Hf3NbC4 in Pm-3m, no. 221, in the Hf3ZrC4 lattice
functional: HSE03
density of states within about 0.2 eV of the Fermi level: 0.166 states/eV per atom

Mo6GaSi in Pm-3
functional: r2SCAN meta-GGA
density of states within about 0.2 eV of the Fermi level: 0.482 states/eV per atom

Hf2Ti2O in P-3m1
functional: LAK
density of states within about 0.2 eV of the Fermi level: 0.725 states/eV per atom

ZrNbSe4 in P2/m, no. 10
functional: MS0
density of states within about 0.2 eV of the Fermi level: 0.415 states/eV per atom

TiVS2Te2 in P-6m2
functional: rVV10
density of states within about 0.2 eV of the Fermi level: 0.771 states/eV per atom
spin polarisation near the Fermi level: 32.10 %
shear modulus (Hill average): 13.34 GPa
Young's modulus (Hill average): 36.06 GPa
elastic constant C11: 87.06 GPa
elastic constant C12: 45.13 GPa

ZrAuGa in P63/mmc, no. 194
functional: DFT (PBEsol)
density of states within about 0.2 eV of the Fermi level: 0.748 states/eV per atom
energy relative to the F-43m structure: -46.02 meV/atom

CaF2-type CoSi2
functional: DFT (PBEsol)
density of states within about 0.2 eV of the Fermi level: 0.342 states/eV per atom
mean Fermi velocity: 7.488 10⁵ m/s

Pt3Se4Te2 in P3m1, no. 156
functional: rVV10
density of states within about 0.2 eV of the Fermi level: 0.349 states/eV per atom

Al3Zn2Sn in P4/mmm
functional: r2SCAN+SOC
density of states within about 0.2 eV of the Fermi level: 0.402 states/eV per atom

TaTiCN in Imm2, no. 44
functional: r2SCAN+rVV10
density of states within about 0.2 eV of the Fermi level: 0.498 states/eV per atom
mean Fermi velocity: 2.273 10⁵ m/s

LaRuRhP2 in I-4m2, no. 119
functional: DFT (PBEsol)
density of states within about 0.2 eV of the Fermi level: 0.442 states/eV per atom
shear modulus (Hill average): 61.59 GPa
Young's modulus (Hill average): 158.9 GPa
elastic constant C11: 283.8 GPa
elastic constant C12: 124.5 GPa
elastic constant C13: 81.55 GPa

SrCa3Cu2 in P4mm, no. 99
functional: r2SCAN meta-GGA
density of states within about 0.2 eV of the Fermi level: 0.889 states/eV per atom
Drude plasma energy (mean over directions): 4.414 eV
Drude plasma energy (in the basal plane): 4.357 eV
Drude plasma energy (along c): 4.528 eV
resistivity times mean free path, ρλ (mean over directions): 14.49 10⁻¹⁶ Ω m²
resistivity times mean free path, ρλ (in the basal plane): 14.09 10⁻¹⁶ Ω m²